DFT results

We ran MS2 on Ti3AuN2 (space group P63/mmc) and found that its calculated bandgap energy is 0.00 eV. We ran DFT-HSE06 on MgCl2 (space group P42/mnm) and found that its calculated bandgap energy is 6.08 eV. In experiments on MgCl2 (R-3m), the band gap is 9.2 eV. We ran HISS+SOC on rocksalt GaTe (space group Fm-3m) (-3% uniaxial deformation along [111]) and found that its calculated bandgap energy is 0.00 eV. In the lab, unstrained GaTe (layered, C2/m) shows a band gap of 1.8 eV (0 K). When HfTaNbC3 (space group P4mm) is calculated with SOGGA, the calculated bandgap energy is 0.00 eV.